Simulation summary

Task: estimate the LAK + Boltzmann transport with a constant mean free path result for orthorhombic B3 C2 Nb4 (Cmcm) (r2SCAN cell and atomic positions, with b > a > c) (remark: not checked against measurements).
Answer: transverse orbital magnetoresistance ratio averaged over three axes for field times mean free path of 100 T nm 4.5 %, transverse orbital magnetoresistance ratio averaged over three axes for field times mean free path of 1000 T nm 90 %, orbital LMR at B × MFP = 100 T nm (mean of three axes) 2.2 % and orbital LMR at B × MFP = 1000 T nm (mean of three axes) 22 %